Relaxed structures from a DFT study of these cases:
- a Si dangling bond (backed by three O) with added Br near the interface of SiO2 on Si0.75Ge0.25(110) strained to Si
- a Si dangling bond (backed by three O) near the interface of SiO2 on Si0.75Ge0.25(110) strained to Si

They can include metastable forms and reference structures, such as a clean host or a free molecule. Learned potentials proposed many of the starting structures, and made any amorphous part.

A periodic cell (BrGe24H5O73Si128), relaxed in r2SCAN:
231
Lattice="10.8886 0 0 0 11.5491 0 -0.1192 0.8476 31.2664" pbc="T T T"
Si 1.52 0.326 0.642
Si 1.497 4.087 0.564
Si 7.965 6.098 0.63
Si 1.491 7.897 0.623
Si 7.948 2.159 0.659
Si 2.852 6.013 0.737
Si 2.746 9.883 0.709
Si 6.633 0.222 0.843
Si 2.908 2.213 0.8
Si 6.702 4.138 0.837
Si 6.696 8.04 0.839
Si 8.072 9.937 0.795
Si 0.006 0.298 2.509
Si 9.498 2.196 2.477
Si 0.008 4.119 2.462
Si 9.497 6.032 2.458
Ge 0.021 7.957 2.539
Si 9.534 9.923 2.616
Si 4.033 6.049 2.749
Si 3.992 9.91 2.704
Si 5.355 0.249 2.78
Si 4.063 2.19 2.802
Ge 5.418 4.131 2.812
Ge 5.394 8.001 2.799
Si 1.239 0.272 4.544
Si 8.161 2.193 4.476
Si 1.284 4.16 4.49
Si 8.205 6.05 4.491
Si 6.787 0.289 4.617
Ge 2.615 2.202 4.647
Si 2.663 6.049 4.622
Si 1.295 7.947 4.594
Ge 2.642 9.903 4.639
Ge 8.187 9.905 4.603
Si 6.864 4.134 4.663
Si 6.826 7.949 4.672
Si 10.852 0.248 6.51
Ge 9.467 2.171 6.485
Ge -0.022 4.152 6.492
Si 4.079 6.046 6.514
Si 9.498 6.091 6.462
Si -0.026 7.983 6.54
Si 5.455 0.258 6.556
Ge 4.076 2.21 6.592
Si 5.469 4.148 6.554
Si 5.433 7.974 6.57
Si 4.079 9.9 6.563
Si 9.513 9.892 6.579
Ge 8.122 6.065 8.418
Ge 1.345 0.27 8.471
Si 6.787 0.268 8.486
Si 2.701 2.224 8.531
Si 8.122 2.192 8.466
Si 1.333 4.11 8.476
Si 6.772 4.106 8.491
Ge 2.715 6.053 8.477
Si 1.336 7.999 8.469
Si 6.748 8.009 8.522
Si 2.736 9.876 8.5
Si 8.144 9.901 8.494
Si 9.486 2.19 10.388
Si -0.016 4.09 10.402
Si 4.075 6.089 10.429
Ge 9.54 6.066 10.393
Si 0.014 8.022 10.423
Si 9.511 9.904 10.409
Si -0.036 11.823 10.435
Ge 5.402 11.818 10.44
Si 4.01 2.206 10.464
Ge 5.414 4.128 10.457
Si 5.428 7.991 10.476
Si 4.032 9.866 10.467
Si 8.13 2.195 12.314
Si 1.315 4.106 12.342
Ge 2.673 6.069 12.348
Si 2.675 2.192 12.392
Si 6.781 4.098 12.41
Ge 8.132 6.058 12.379
Si 1.304 8.024 12.4
Si 6.743 7.998 12.432
Si 2.703 9.904 12.415
Ge 8.161 9.904 12.381
Si 1.34 11.81 12.358
Si 6.773 11.838 12.394
Ge 9.515 2.221 14.244
Si 4.054 2.177 14.299
Si 5.423 4.077 14.328
Si 0.002 4.157 14.284
Ge 4.1 6.073 14.321
Si 9.524 6.069 14.303
Si -0.033 7.986 14.348
Ge 0.014 11.788 14.349
Si 5.414 11.829 14.314
Si 5.424 8.041 14.391
Si 4.027 9.924 14.385
Si 9.483 9.872 14.369
Si 1.455 4.104 16.135
Si 2.726 6.04 16.248
Ge 8.066 6.061 16.19
Si 6.746 11.831 16.247
Si 2.777 2.175 16.258
Ge 8.191 2.196 16.257
Si 6.731 4.097 16.269
Si 8.078 9.918 16.255
Si 1.353 11.855 16.338
Ge 1.305 7.977 16.354
Si 6.688 8.03 16.388
Si 2.707 9.928 16.375
Si 0.174 4.198 18.039
Si 9.508 5.947 18.039
Si 4.106 2.19 18.215
Si 9.66 2.325 18.159
Si 5.433 4.121 18.244
Si 4.025 6.006 18.189
Si 10.66 7.978 18.237
Si 9.417 9.98 18.159
Si 5.444 11.805 18.207
Si -0.026 11.819 18.27
Si 5.28 7.959 18.365
Si 3.991 9.984 18.384
H 3.177 2.172 19.385
O 8.607 2.753 19.355
O 8.597 5.511 19.351
O 1.031 4.344 19.456
O 3.061 6.039 19.524
O 8.535 10.12 19.55
O 6.434 11.741 19.523
O 6.38 4.122 19.604
O 0.848 11.594 19.652
O 6.072 7.686 19.807
O 3.117 10.278 19.767
Si 7.964 4.13 19.924
Si 1.889 5.354 20.392
Si 0.256 7.923 20.519
Si 7.437 10.883 20.451
Si 1.764 10.644 20.599
O 0.976 6.54 21.001
O 1.064 9.245 21.003
H 9.817 7.966 21.162
Si 6.109 8.217 21.329
O 6.673 9.732 21.296
O 8.308 4.106 21.477
O 8.099 11.936 21.482
O 2.516 4.515 21.603
O 4.64 8.285 22.029
O 1.958 11.425 21.994
O 6.978 7.222 22.29
O 3.094 2.095 22.51
O 4.961 3.97 22.503
Si 3.364 3.68 22.662
Si 8.754 4.595 22.93
Si 7.724 0.844 22.991
O 6.604 2.004 23.021
O 9.194 6.159 22.998
Si 2.114 0.984 23.161
O 10.002 3.728 23.449
Si 8.1 7.259 23.477
Si 6.087 3.435 23.555
Si 4.47 8.368 23.639
O 0.739 1.683 23.663
O 8.452 8.841 23.656
O 7.089 11.125 23.722
O 9.057 1.294 23.758
O 7.384 4.376 23.788
O 3.252 9.325 24.057
Si 10.237 2.3 24.182
O 2.903 4.047 24.181
O 4.092 6.882 24.192
O 5.854 8.921 24.298
Si 7.277 9.704 24.405
O 2.785 11.849 24.474
H 0.541 9.306 24.823
O 5.314 3.383 24.985
O 7.789 6.83 25.028
O 0.928 10.144 25.081
Si 2.532 10.363 25.072
Si 3.838 3.813 25.489
Si 3.487 6.673 25.685
O 1.881 6.926 25.726
O 10.133 2.557 25.786
O 7.673 9.922 25.962
O 10.217 7.204 26.142
Br 5.955 0.952 26.315
O 9.054 4.9 26.342
O 3.871 5.223 26.271
Si 8.757 6.49 26.286
O 3.239 2.683 26.455
O 4.195 7.761 26.609
O 3.149 10.19 26.575
Si 0.761 7.08 26.884
Si 9.481 3.464 26.96
Si 6.773 10.658 27.091
Si 4.085 9.153 27.394
O 5.573 9.715 27.521
O 8.055 7.068 27.619
O 8.174 2.813 27.665
O 1.404 1.361 27.79
O 1.062 8.392 27.773
Si 2.674 2.342 27.918
O 0.859 5.859 27.916
O 10.52 3.634 28.191
O 7.581 10.946 28.441
O 9.932 12.072 28.588
O 2.216 3.716 28.653
O 9.76 9.464 28.705
O 3.766 1.569 28.83
Si 0.822 4.525 28.808
O 3.72 8.753 28.927
Si 7.505 3.372 29.029
O 7.482 4.971 28.971
Si 7.41 6.568 29.007
Si 0.446 9.218 29.008
Si 0.608 12.163 28.971
O 5.964 2.92 29.131
O 5.874 7.076 29.115
O 1.191 10.654 29.114
Si 9.018 10.844 29.113
Si 4.816 2.121 29.923
Si 4.731 7.919 29.9
O 8.353 2.902 30.341
O 8.301 7.058 30.286
O 0.733 1.365 30.401
O 0.582 4.879 30.369
O 0.587 8.501 30.449
O 3.812 6.891 30.746
O 8.907 10.9 30.719
O 5.519 0.939 30.775
H 3.583 10.77 30.846
O 3.995 3.085 30.93
O 5.491 8.977 30.859
H 5.61 5.012 30.989

A periodic cell (BrGe24H5O73Si128), relaxed in HSE06:
231
Lattice="10.8886 0 0 0 11.5491 0 -0.1192 0.8476 31.2664" pbc="T T T"
Si 1.504 4.084 0.576
Si 7.966 6.097 0.646
Si 1.527 0.321 0.673
Si 7.95 2.164 0.688
Si 2.857 6.013 0.745
Si 1.496 7.896 0.652
Si 2.751 9.879 0.743
Si 2.912 2.21 0.822
Si 8.063 9.939 0.812
Si 6.631 0.228 0.869
Si 6.704 4.14 0.862
Si 6.695 8.038 0.856
Si 0.006 0.298 2.528
Si 9.502 2.197 2.498
Si 0.01 4.119 2.472
Si 9.497 6.029 2.474
Ge 0.02 7.954 2.561
Si 9.535 9.924 2.626
Si 3.996 9.909 2.731
Si 5.355 0.248 2.803
Si 4.068 2.188 2.82
Ge 5.421 4.132 2.836
Si 4.033 6.046 2.76
Ge 5.394 7.998 2.818
Si 8.163 2.191 4.491
Si 1.285 4.162 4.498
Si 8.21 6.048 4.504
Si 1.238 0.269 4.559
Si 6.79 0.288 4.633
Si 2.665 6.048 4.633
Si 1.298 7.945 4.612
Ge 8.19 9.903 4.613
Ge 2.613 2.201 4.66
Si 6.872 4.133 4.682
Si 6.832 7.945 4.687
Ge 2.643 9.903 4.661
Si 10.853 0.244 6.522
Ge 9.47 2.168 6.496
Ge -0.019 4.151 6.501
Si 4.084 6.044 6.52
Si 9.502 6.092 6.47
Si 5.46 0.256 6.569
Ge 4.08 2.209 6.601
Si 5.473 4.147 6.566
Si -0.023 7.982 6.552
Si 5.436 7.972 6.58
Si 4.087 9.898 6.578
Si 9.517 9.889 6.589
Ge 8.124 6.064 8.423
Ge 1.351 0.267 8.478
Si 6.793 0.265 8.493
Si 2.704 2.223 8.538
Si 8.124 2.19 8.475
Si 1.338 4.107 8.483
Si 6.776 4.103 8.499
Ge 2.719 6.052 8.482
Si 1.341 7.999 8.476
Si 6.75 8.009 8.53
Si 2.742 9.873 8.509
Si 8.147 9.899 8.5
Si 9.49 2.187 10.391
Si -0.011 4.085 10.405
Si 4.08 6.089 10.432
Ge 9.547 6.064 10.394
Si 0.02 8.024 10.426
Si 9.516 9.902 10.41
Si -0.034 11.821 10.438
Ge 5.404 11.815 10.444
Si 4.012 2.203 10.468
Ge 5.417 4.126 10.461
Si 5.432 7.989 10.482
Si 4.037 9.861 10.473
Si 8.134 2.193 12.312
Si 1.32 4.102 12.341
Ge 2.675 6.069 12.348
Si 2.676 2.188 12.39
Si 6.786 4.094 12.409
Ge 8.137 6.056 12.378
Si 1.307 8.025 12.399
Si 6.747 7.996 12.434
Si 2.708 9.901 12.416
Ge 8.165 9.901 12.381
Si 1.346 11.805 12.355
Si 6.778 11.836 12.396
Ge 9.524 2.218 14.237
Si 4.058 2.172 14.291
Si 5.425 4.072 14.32
Si 0.01 4.156 14.281
Ge 4.106 6.071 14.32
Si 9.533 6.067 14.297
Si -0.026 7.983 14.344
Ge 0.02 11.781 14.344
Si 5.417 11.826 14.311
Si 5.429 8.041 14.39
Si 4.032 9.922 14.382
Si 9.488 9.866 14.369
Si 1.466 4.1 16.126
Si 2.786 2.171 16.247
Ge 8.197 2.191 16.248
Si 2.732 6.037 16.248
Ge 8.067 6.061 16.176
Si 8.079 9.914 16.25
Si 6.75 11.826 16.24
Si 6.739 4.091 16.25
Si 1.364 11.852 16.327
Ge 1.309 7.974 16.35
Si 6.689 8.029 16.387
Si 2.712 9.925 16.367
Si 0.183 4.198 18.026
Si 9.512 5.941 18.022
Si 9.674 2.324 18.144
Si 4.12 2.185 18.196
Si 5.449 4.111 18.221
Si 4.038 5.992 18.183
Si 10.654 7.976 18.225
Si 9.42 9.983 18.151
Si 5.448 11.797 18.197
Si -0.018 11.818 18.252
Si 5.278 7.954 18.363
Si 3.991 9.982 18.376
O 8.633 2.748 19.347
O 8.606 5.498 19.33
H 3.194 2.175 19.366
O 1.034 4.346 19.442
O 3.091 5.995 19.525
O 8.547 10.138 19.542
O 6.431 11.727 19.514
O 6.399 4.104 19.575
O 0.854 11.598 19.632
O 6.068 7.685 19.804
O 3.118 10.287 19.754
Si 7.978 4.12 19.905
Si 1.898 5.343 20.383
Si 7.439 10.881 20.443
Si 0.266 7.921 20.502
Si 1.763 10.649 20.582
O 1.003 6.547 20.973
O 1.067 9.248 20.973
H 9.838 7.953 21.163
Si 6.119 8.211 21.325
O 6.686 9.722 21.28
O 8.312 4.106 21.458
O 8.085 11.935 21.481
O 2.491 4.504 21.61
O 4.655 8.278 22.029
O 1.934 11.422 21.982
O 6.989 7.223 22.288
O 3.053 2.086 22.511
O 4.933 3.941 22.496
Si 3.337 3.666 22.664
Si 8.734 4.585 22.918
Si 7.708 0.832 22.99
O 6.595 1.995 23.022
O 9.186 6.145 22.996
Si 2.079 0.971 23.157
Si 6.066 3.424 23.544
O 9.964 3.707 23.454
Si 8.103 7.25 23.481
Si 4.48 8.362 23.636
O 0.706 1.666 23.663
O 8.457 8.832 23.659
O 7.071 11.107 23.708
O 9.034 1.272 23.77
O 7.352 4.38 23.755
O 3.275 9.335 24.043
Si 10.208 2.284 24.189
O 2.892 4.034 24.185
O 4.079 6.888 24.195
O 5.867 8.896 24.296
Si 7.279 9.694 24.399
O 2.753 11.837 24.467
H 0.569 9.258 24.783
O 5.303 3.374 24.976
O 7.809 6.822 25.035
O 0.935 10.093 25.068
Si 2.532 10.347 25.061
Si 3.832 3.808 25.488
Si 3.492 6.676 25.692
O 10.112 2.547 25.791
O 1.89 6.936 25.755
O 7.677 9.928 25.95
O 10.227 7.179 26.169
Br 5.995 0.973 26.316
O 3.875 5.221 26.26
Si 8.763 6.477 26.299
O 9.043 4.888 26.353
O 3.238 2.686 26.464
O 4.216 7.757 26.611
O 3.152 10.171 26.561
Si 0.769 7.077 26.912
Si 9.483 3.459 26.972
Si 6.788 10.669 27.079
Si 4.102 9.153 27.386
O 5.577 9.74 27.5
O 8.059 7.052 27.632
O 8.189 2.816 27.704
O 1.424 1.352 27.827
O 1.053 8.386 27.806
Si 2.688 2.342 27.932
O 0.884 5.859 27.941
O 10.54 3.641 28.183
O 7.601 10.943 28.425
O 9.949 12.065 28.616
O 2.227 3.712 28.663
O 9.765 9.463 28.742
O 3.792 1.582 28.835
Si 0.837 4.521 28.818
O 3.749 8.759 28.921
O 7.482 4.971 28.999
Si 7.416 6.565 29.025
Si 0.448 9.215 29.04
Si 0.623 12.153 29.002
Si 7.518 3.376 29.063
O 5.884 7.078 29.132
O 1.199 10.645 29.14
Si 9.021 10.845 29.129
O 5.982 2.921 29.17
Si 4.824 2.127 29.947
Si 4.739 7.923 29.908
O 8.301 7.053 30.306
O 0.745 1.347 30.432
O 8.364 2.917 30.377
O 0.597 4.864 30.38
O 0.591 8.507 30.482
O 8.875 10.908 30.727
O 5.517 0.946 30.806
O 3.808 6.906 30.751
O 3.99 3.081 30.948
O 5.496 8.971 30.876
H 3.59 10.765 30.883
H 5.607 5.009 31.017
